Q: What does ωB97X-D3(BJ) give for the gas-phase abstraction Rh(EtCp)(chd) + Br → Rh(cyclo[C(CH2CH2)CHCHCHCH])(chd) + HBr (chd: 1,3-cyclohexadiene)?
A: The Hirshfeld charge of Rh in the first product is 0.33 e, the length of the newly formed Br–H bond in the second product is 1.42 Å, the Br–H Mayer bond order in the second product (new bond) is 0.99 and the Br Hirshfeld charge (product 2) is -0.10 e.